Task: estimate the a collision-limit estimate on ωB97M-V//PBE0-D3(BJ) result for the gas-phase reaction Co(CO)2(NO)(NH3) → Co(CO)(NO)(NH3) + CO (remark: not checked against measurements; the functionals disagree widely; spin-contaminated).
Answer: log10 of an upper bound on the high-pressure rate constant in s⁻¹ at 200 °C 7.3, log10 of an upper bound on the high-pressure rate constant in s⁻¹ at 300 °C 9.1 and log10 of an upper bound on the high-pressure rate constant in s⁻¹ at 400 °C 10.4